DFT results

tetragonal MnFe5Al6 (P4/mmm, no. 123), +3.38% shear, axes [110] and [001] | DFT (PBEsol) | mean nearest-neighbour distance 2.434 Å | shortest bond length from Al to its first coordination sphere 2.412 Å | maximum first-shell Al–neighbour separation r_max 2.856 Å